Computed values

At the rev-vdW-DF2//r2SCAN+rVV10 level, the reaction O-H* + SiMe(NMe2)3 → O-SiMe(NMe2)2* + HNMe2 (first ligand exchange) on a-SiO2 slab with a surface OH concentration of 4.1 per nm² (calculated in a cell of 1.45 square nanometers) (remark: r2SCAN+rVV10 missed its lab check on barriers; one patch of a glass that a learned potential made) shows an E_act (adsorbed reactants → TS) of 0.83 eV, an energy of the transition state with respect to the infinitely separated reactants of -0.46 eV, an activation barrier for the reverse reaction, starting from the adsorbed products of 1.39 eV and an overall barrier Eb (biggest climb from any state to a downstream state, up to and including desorption) of 0.83 eV.

At the BEEF-vdW on rev-vdW-DF2 geometries level, an ordered monolayer of the thiol C6H5F9S (R-SH → RS* + ½ H2, R = 1H,1H,2H,2H-perfluorohexyl) on pristine Ir(111) (packing density 2.62 molecules/nm², 1 per supercell) (remark: not checked against measurements; a thicker slab probably binds a little more strongly) shows an energy of reaction per attached molecule starting from the unfunctionalised substrate and the gas (negative if downhill) of -1.88 eV.

At the B3LYP-D4/C-PCM level, the first saddle point on the reaction path for Si–O bond rupture by H3PO4 in water-solvated Si(OH)2F-OSiH3 (cluster model for SiO2) (4 further explicit waters, etchant at 1 mol/L, associative path; at this point: Si-O forms) shows a Si-O bond distance (bond to the leaving group) of 1.617 angstrom, an imaginary frequency (absolute value) of 146 cm^-1, a forming Si–O bond distance of 2.251 angstrom and an angle between the incoming and leaving groups at the reaction center of 83 degrees.

According to PW6B95-D3(BJ)//ωB97X-D3(BJ), the gas-phase ligand exchange Mo((CH3)3CN)2Cl2 + Si2H6 → MoH((CH3)3CN)2Cl + SiH3SiH2Cl (remark: not checked against measurements) has a ΔH‡ (298 K, singlet path, vs. separated reactants) of 72.2 kJ/mol.

According to r2SCAN-D4//ωB97X-D3(BJ), the gas-phase reaction between Nb(CH3)3Cl2 and SiCl2 yielding the insertion product Nb(SiCl3)(CH3)3Cl (remark: the same calculation in ωB97M-V missed its lab check on transition metals' reaction enthalpies) has a molar reaction enthalpy ΔrH at T = 298 K of -101.5 kJ/mol.

According to r2SCAN+rVV10, polar orthorhombic (Pca21) ZrO2 with C on 1.56% of the anion sites and compensating vacancies on 1.56% of the O sites (stress-free, Zr32CO62 cell, uniform polarization reversal with the polar and spacer layers swapping roles) (remark: not checked against measurements) has a transition-state energy for polarization switching, relative to the initial polar state of 30.9 meV per formula unit, a ΔE(reversed − initial), same dopant site occupancy of 15.7 meV per formula unit and a Ps = ΔP/2 along the c axis of 47.8 μC cm⁻².

At the DFT-PBEsol level, H diffusion along the coincidence interface of Cu(111) with O-terminated α-quartz SiO2(0001) (matched at 4:1 surface cells, rotated by 0°, SiO2 strained by 2.8% and 2.8%) (remark: the same calculation in r2SCAN missed its lab check; an idealized interface) shows a segregation energy from the energetically most favorable site in bulk copper (negative if exothermic) of -1.17 eV.

At the LAK on r2SCAN geometries level, an In atom (bonded to 6 O at 2.08 to 2.39 Å) in amorphous In-Ga-O with In:Ga = 2:1 (defect-free, melt-quenched sample 3) (remark: such values missed their lab check, which had only other elements; a learned potential made the glass) shows a ¹¹⁵In quadrupolar coupling constant C_Q of -137 MHz.